DFT results

crystal	symmetry	functional	net magnetization [Bohr magnetons per atom]
hexagonal NbV₆Fe₆C₈	P6/m, No. 175	DFT (PBE)	0.0
rhombohedral Li₂CdMn₃O₈	R-3m, No. 166	HSE03	0.6